Simulation summary

PtNiAl2 in I4/mmm, tetragonal
functional: SevenNet-0 (machine-learned potential)
remark: without LO-TO splitting
ω_max(Γ): 312 cm-1

PtCu4 in R-3m, rhombohedral
functional: DFT-PBEsol
remark: without LO-TO splitting
ω_max(Γ): 265 cm-1

RuCuAl4 in R-3m, rhombohedral
functional: DFT-PBEsol
remark: without LO-TO splitting
ω_max(Γ): 316 cm-1

PtPdSi2 in Pmc21
functional: SevenNet-0 (machine-learned potential)
remark: without LO-TO splitting
ω_max(Γ): 324 cm-1

Ta2W2CN3 in P3m1
functional: MACE-MPA-0 (machine-learned potential)
remark: without LO-TO splitting
ω_max(Γ): 504 cm-1

ordered Hf0.5Zr0.5N in P-6m2, hexagonal
functional: PET-OMat-S (machine-learned potential)
remark: without LO-TO splitting
ω_max(Γ): 626 cm-1

Ga3PAsSb in Cm
functional: DFT-PBEsol
remark: without LO-TO splitting
ω_max(Γ): 349 cm-1

ordered Ga0.8Al0.2N in I-4, tetragonal
functional: PET-MAD-S 1.6 (machine-learned potential)
remark: without LO-TO splitting
ω_max(Γ): 709 cm-1

In2CTe in R3m, rhombohedral
functional: DFT-PBEsol
remark: without LO-TO splitting
ω_max(Γ): 501 cm-1

WMoS2Te2 in Cm, monoclinic
functional: PBE+D3(BJ)
remark: without LO-TO splitting
ω_max(Γ): 403 cm-1

Al2PAs in R3m
functional: SevenNet-l3i5 (machine-learned potential)
remark: without LO-TO splitting
ω_max(Γ): 401 cm-1

WMoO4 in Cmmm
functional: PET-OMAD-S (machine-learned potential)
remark: without LO-TO splitting
ω_max(Γ): 755 cm-1

Fe5PtNi4 in Pmmm, orthorhombic
functional: EAM (force field)
remark: without LO-TO splitting
ω_max(Γ): 291 cm-1

Mn2HgS3 in Imm2, orthorhombic
functional: PET-OMat-S (machine-learned potential)
remark: without LO-TO splitting
ω_max(Γ): 287 cm-1

Ge3STe2 in Cm, monoclinic
functional: DFT-PBEsol
remark: without LO-TO splitting
ω_max(Γ): 223 cm-1

WMoSi4 in Cmmm
functional: DFT-PBE
remark: without LO-TO splitting
ω_max(Γ): 434 cm-1

CoAgCu2 in P-6m2, hexagonal
functional: DFT-PBEsol
remark: without LO-TO splitting
ω_max(Γ): 266 cm-1

TiIrO4 in Cmmm, orthorhombic
functional: SevenNet-l3i5 (machine-learned potential)
remark: without LO-TO splitting
ω_max(Γ): 730 cm-1

MgCdZn2O4 in Cm, monoclinic
functional: DFT-PBEsol
remark: without LO-TO splitting
ω_max(Γ): 555 cm-1

Fe3Ni2 in R-3m, rhombohedral
functional: MACE-MPA-0 (machine-learned potential)
remark: without LO-TO splitting
ω_max(Γ): 238 cm-1

MoGeSi in I4mm, tetragonal
functional: MACE-MPA-0 (machine-learned potential)
remark: without LO-TO splitting
ω_max(Γ): 317 cm-1

CsRbAu2Se2 in Amm2
functional: DFT-PBE
remark: without LO-TO splitting
ω_max(Γ): 221 cm-1

In3P2As in I-4m2, tetragonal
functional: SevenNet-l3i5 (machine-learned potential)
remark: without LO-TO splitting
ω_max(Γ): 322 cm-1

Hf3CN2 in C2/m, monoclinic
functional: PET-OMAD-S (machine-learned potential)
remark: without LO-TO splitting
ω_max(Γ): 639 cm-1